Computed values

Mo9PtNiCu (P4mm), Nb substituting for Mo (next to 8 Mo and 4 Ni), 1 in 36; PET-OMat-S (machine-learned potential); substitutional energy 0.01 eV
δ-WC, Sc dopant on a W site (Sc_W), substituted fraction x = 1/18; DFT-r2SCAN; substitutional energy 1.75 eV